r2SCAN gives intermetallic Sr2Pd3AuAl4 (space group P-4m2, #115) an ε1 at 633 nm of -14 and an imaginary permittivity ε″ at 633 nm of 12.
r²SCAN+rVV10 predicts that HgAs2 (mercury arsenide) (space group P21/c, #14) has a mean net atomic charge of Hg from Bader analysis of 0.13 e and a mean net atomic charge of As from Bader analysis of -0.07 e.
r²SCAN+rVV10 gives FrAg2AuS2 (francium silver gold sulfide) (space group C2/m, #12) an average QTAIM atomic volume of Fr of 41.0 Å3, an average QTAIM atomic volume of Ag of 25.0 Å3, an average QTAIM atomic volume of Au of 29.4 Å3 and an average QTAIM atomic volume of S of 27.1 Å3.
r2SCAN gives Sc4AsP3 (space group Cmmm, #65) a (ρλ)_max (worst transport axis) of 59.9 ×10⁻¹⁶ Ω m².
r2SCAN predicts that intermetallic MnNiAl12 (space group Amm2, #38) has an average QTAIM atomic volume of Mn of 27.6 Å3, an average QTAIM atomic volume of Ni of 27.1 Å3 and an average QTAIM atomic volume of Al of 12.9 Å3.
r2SCAN predicts that Co5Pt2 (space group C2/m) has a calculated band gap of 0.0 eV.
r²SCAN+rVV10 shifted to the HSE06 gap predicts that CsLi2BaBr5 (space group P4/mmm) has a threshold energy for direct absorption of 1 per micrometer of 5.74 eV, a calculated absorption threshold measured from the band-gap energy of 0.31 eV, a threshold energy for direct absorption of 10 per micrometer of 6.34 eV, a direct-transition absorption coefficient α(589 nm) of 0.00 per μm and an ideal solar cell efficiency η (thickness L = 0.5 μm, direct absorption) of 0.0 %.
r²SCAN shifted to the HSE06 gap + SOC gives PaO2Br (space group Cmcm) a refractive index n along [100] at λ = 589 nm of 2.04, a RI at 589 nm (along b) of 2.11 and a real part of the refractive index for E ∥ c at 589 nm of 2.20.